First-principles data

r2SCAN run on S₃Sc₄ (R3̄m, #166) finished: calculated E_gap = 0.00 eV
HSE06 run on As₂AuNa₅ (P6₃/mmc, #194) finished: calculated E_gap = 0.83 eV
HSE06 run on AgTe₂Y (P4̄2₁m, #113) finished: calculated E_gap = 1.44 eV
HSE06 run on Hf₃O₈Sr₂ (P1̄, #2) finished: calculated E_gap = 5.36 eV
an optimally tuned hybrid with spin-orbit coupling run on Suzuki-type CdCl₈Na₆ finished: calculated E_gap = 7.92 eV
r2SCAN run on As₃PSi₂Zn₂ (C2, #5) finished: calculated E_gap = 1.43 eV
r2SCAN run on BHo₂Pt₆ (R3̄m, #166) (remark: 4f levels left out) finished: calculated E_gap = 0.00 eV
HSE06 run on La₅O₁₃Si₃ (P6₃/m, #176) finished: calculated E_gap = 0.47 eV
B3LYP run on Ba₃Hf₂O₇ (I4/mmm, #139) finished: calculated E_gap = 5.50 eV
HSE06 run on T2-Al₂C₂Mg finished: calculated E_gap = 2.50 eV
HSE06 run on ordered Mg₀.₅Hg₀.₅S (P4̄m2, #115) finished: calculated E_gap = 2.13 eV
HSE06 run on TmAgTe2 (P-421m) (remark: 4f levels left out) finished: calculated E_gap = 1.42 eV
DD-r2SCANH with spin-orbit coupling run on MgS₃Zn₂ (Cmc2₁, #36) finished: calculated E_gap = 4.58 eV
DD-r2SCANH with spin-orbit coupling run on CdCuGaS₃ (Cm, #8) finished: calculated E_gap = 1.57 eV
HSE06 run on BiRhTe (P213) finished: calculated E_gap = 0.38 eV
PBEsol run on BaSb₂Zn₂ (Pnma, #62) finished: calculated E_gap = 0.00 eV
HSE06 run on MgIn2Se2S2 (R-3m) finished: calculated E_gap = 2.13 eV
r2SCAN run on LaNa₃O₃ (Pm3̄m, #221) finished: calculated E_gap = 1.34 eV
r2SCAN+U run on H₂Li₃O₁₆P₄V₂ (P1, #1) finished: calculated E_gap = 0.42 eV
HSE06 run on titanic sulfate (Pnma, #62) finished: calculated E_gap = 3.85 eV
DD-RSH-CAM with spin-orbit coupling run on SbSe₃Y (P2₁/m, #11) finished: calculated E_gap = 1.41 eV
r2SCAN run on Ni₂Pd₃ (C2/c, #15) finished: calculated E_gap = 0.00 eV
DD-r2SCANH with spin-orbit coupling run on N₃ScY₂ (P3̄m1, #164) finished: calculated E_gap = 1.01 eV
HSE06 run on α-NaFeO2-type HfN₂Sr finished: calculated E_gap = 1.19 eV